Computed values

compound & space group & functional & longitudinal e_max [C/m²] & maximum longitudinal piezoelectric strain constant [pC/N] & maximum shear piezoelectric charge constant [pC/N] & magnitude of d_h [pC/N] & maximum longitudinal piezoelectric voltage coefficient [mV m/N] & maximum thickness-mode electromechanical coupling coefficient k_t² [%] \\
\hline
cubic AgBi5Se8 & F-43m, no. 216 & r²SCAN+rVV10 and r²SCAN & 0.01 & 1.0 & 1.7 & 0.0 & 4.4 & 0.0 \\
monoclinic Mg2HgSe3 & Cc, no. 9 & r²SCAN+rVV10 and r²SCAN & 0.32 & 7.1 & 12.2 & 0.2 & 80.2 & 1.5 \\
trigonal SiC & P3m1, no. 156 & DFT-r2SCAN & 0.06 & 0.1 & 0.2 & 0.0 & 1.2 & 0.0 \\
pseudo-orthorhombic CaAl2Si2O8 & - & DFT-r2SCAN & 0.24 & 3.3 & 6.2 & 0.8 & 52.4 & 0.6 \\
monoclinic NiCO4 & P21, no. 4 & r²SCAN+U and HSE06 & 0.10 & 1.1 & 2.5 & 1.2 & 22.9 & 0.2 \\
monoclinic WTe3O12 & P2, no. 3 & DFT-r2SCAN & 0.26 & 3.6 & 9.2 & 0.1 & 41.4 & 0.8 \\
rhombohedral CaLa2HfO6 & R3, no. 146 & DFT-r2SCAN & 2.21 & 19.0 & 15.3 & 16.0 & 78.3 & 15.9 \\
orthorhombic La4O4S3 & Amm2, no. 38 & DFT-r2SCAN & 0.43 & 11.8 & 30.0 & 0.1 & 68.0 & 0.9 \\